Computed values

Q: What does DFT-PBEsol give for PrAl2Si2 [#164]?
A: The magnetic moment is 0.47 μB per atom.

Task: estimate the DFT-r2SCAN result for a neutral hydrogen interstitial defect in CaPt3B [#187] (30-atom simulation cell, with respect to the elemental phases).
Answer: formation energy 0.60 eV

Q: What does MACE-MPA-0 (machine-learned potential) give for nickel on the aluminum site in NiAs-type AlAs (1/18 substitution)?
A: The substitution energy is 0.61 eV.

Q: What does PET-OMat-S (machine-learned potential) give for Zr3PtPd2Al3 [#189] (remark: doubtful: it relaxed to a cell whose proportions differ from the given one's by over 8%)?
A: The volume is 17.9 Å³ per atom.